Simulation summary

Formula, Symmetry, System, Method, Result
Ag2MgGeSe4, "P1, no. 1", -, sX-LDA, median energy of the optical transitions 5.109 eV
lithium silver chromium oxide (LiAgCrO4), "I-4, no. 82", -, WC, median energy of the optical transitions 5.134 eV
lanthanum copper antimonide (La3Cu3Sb4), "I-43d, no. 220", (110) in-plane biaxial strain of -1.5%, DFT-r2SCAN, "median energy of the optical transitions 2.428 eV; energy relative to the unstrained cell 5.670 meV/atom; mean in-plane stress, positive in tension -2.503 GPa"
arsenic trifluoride (AsF3), "Ama2, no. 40", -, G0W0+BSE, median energy of the optical transitions 10.64 eV
zinc silicon phosphide (ZnSiP2), "Pna21, no. 33", -0.75% uniaxial strain parallel to [100], DFT-r2SCAN, "median energy of the optical transitions 4.844 eV; energy relative to the unstrained cell 0.553 meV/atom; uniaxial stress, positive in tension -1.165 GPa"
lead tin titanium oxide (Pb2SnTiO6), "P4/mmm, no. 123", -, G0W0+BSE, median energy of the optical transitions 6.434 eV
beryllium zinc telluride (BeZn2Te3), "Cmc21, no. 36", -, DFT-PBEsol, median energy of the optical transitions 4.506 eV
AuCs5O2Te, "P4/mmm, no. 123", -, SCAN+rVV10, median energy of the optical transitions 6.026 eV